Computed values

Crystal  Symmetry  System  Method  Defect's formation energy in mid-gap, under the growth that favours it [eV]  Mid-gap cost of interstitial Cl from its element [eV]
SrLaGa3O7  Cmm2  interstitial Cl  the study of a defect (r²SCAN, against HSE06's band edges)  1.49  0.09